DFT results

A neutral Al vacancy (Vac_Al) (site 2 of 2) in orthorhombic Al3MnV12 (Pmmm) (32-site supercell) was studied in r2SCAN, where its average nearest-neighbor outward relaxation at the defect site equals -0.043 Å and its maximum displacement of a host atom from its unrelaxed position equals 0.252 Å. Within r2SCAN, neutral Co on the Sc site (Co_Sc) in trigonal CoScP (P31m) (27-site supercell) is found to have an average nearest-neighbor outward relaxation at the defect site of -0.025 Å and a maximum displacement of a host atom from its unrelaxed position of 0.192 Å. Within r2SCAN, a neutral N vacancy (V_N) (site 4 of 5) in monoclinic Al2Ga4N5P (Cm) (36-site supercell) is found to have an average nearest-neighbor outward relaxation at the defect site of 0.036 Å and a maximum displacement of a host atom from its unrelaxed position of 0.341 Å. A neutral S vacancy (V_S) in rhombohedral ordered Mg0.4Zn0.6S0.2Se0.8 (R3m) (40-site supercell) was studied in r2SCAN, where its average nearest-neighbor outward relaxation at the defect site equals -0.034 Å and its maximum displacement of a host atom from its unrelaxed position equals 0.671 Å.